First-principles data

- vacancy on the O sublattice at the 180° ferroelectric domain wall on (010) in polar orthorhombic (Pca2₁) HfO2, with the tetragonal pattern reversed and the polar layers in register, which is locally Pbca, charge +2, defect at (0.25, 0.75, 0.25) of the non-polar parent's cell, 3-fold O site, one defect per 106 Å² of wall, wall moving with oxygen crossing the cation plane: r2SCAN+rVV10 (remark: not checked against measurements; uncorrected for its images' field, which can attract the wall) Eb (wall step through the defect, easier direction) 1.493 eV, activation energy of the single wall step that crosses the defect, taken in the harder direction 1.582 eV, highest overall energy barrier for domain-wall motion past the defect in the easier direction 1.911 eV, overall activation energy for the domain wall to cross the defect, harder direction 1.911 eV